TM predicts that Pd14TiMg (#123) has a N(E) within ~0.4 eV of EF of 1.061 states/eV per atom.
DFT (PBEsol) gives a neutral Pt vacancy (site 1 of 7) in Fe3Pt13 (Amm2) (32-atom cell) a N(E) within ~0.4 eV of EF of 1.072 states/eV per atom, a spin polarization near the Fermi level of -11.21 %, a total magnetization of the cell of 26.14 μB and a largest on-site spin moment of 3.209 μB.
DFT (r2SCAN) predicts that a Ga_Zn center (next to 6 Pd and 8 Zn) in Zn3Pd2 (#166) (1 out of 21) has a N(E) within ~0.4 eV of EF of 0.211 states/eV per atom.
hybrid DFT (HSE06) predicts that a neutral V_Ca center (site 1 of 3) in ordered Sr0.375Ca0.625 (#166) (periodic cell with 32 atoms) has a N(E) within ~0.4 eV of EF of 0.949 states/eV per atom.